DFT results

| Compound | System | Functional | Remark | Reaction energy (each species adsorbed separately) [eV] |
|---|---|---|---|---|
| the reaction Ru(dmpd)2* + O* → Ru(CH3C(CH)CHC(CH2)CH3)(dmpd)* + OH* on Ru(0001) | dmpd: 2,4-dimethylpentadienyl | optB88-vdW//rev-vdW-DF2 | this method puts whole depositions too far uphill | -2.36 |
| CH3N* dissociation into CH2N* and H* on the Si-terminated C49-TiSi2(021) surface (a < c < b) | - | rev-vdW-DF2 | not checked against measurements | 0.24 |